Task: estimate the r2SCAN+rVV10 result for orthorhombic MoS8Ta2W (space group Pmm2).
Answer: density of states N(E) averaged over approximately E_F ± 0.4 eV 0.413 states/eV per atom